NbPS in Immm, neutral vacancy on the P sublattice, 30-atom cell, from the pure elements by PET-OMat-S (machine-learned potential) => defect formation energy 1.44 eV
caustic soda in Pbcm, neutral interstitial H, 24-atom cell, from the pure elements by r²SCAN (remark: doubtful: it includes the strain energy of another functional's geometry) => defect formation energy 3.18 eV